## SiMe3F adsorbed on α-quartz SiO2(0001) with 9.7 geminal silanols per nm², intact molecule, surface coverage 0.70 nm^-2
ωB97M-V//r2SCAN+rVV10 results
remark: the same calculation in r2SCAN+rVV10 missed its lab check
adsorption energy (negative if bound): -0.49 eV